Calculated properties

SrPdAuGe2 [F222] by PBEsol+DMFT → largest lasting moment of a d shell in the paramagnet 0.005 μB, largest instantaneous moment of a d shell 0.672 μB, mass enhancement of the quasiparticles 1.006